Within DFT (r2SCAN), a neutral Zr-on-Rh antisite in ZrRhPdAl (I-4m2) (32-atom cell, chemical potentials of the pure elements) is found to have a formation enthalpy of 2.5 eV. Co substituting for Li in LiIO3 (P3) (1 in 6) was studied in r²SCAN+rVV10 (remark: doubtful: it includes the strain energy of another functional's geometry), where its energy of substitution equals 3.7 eV.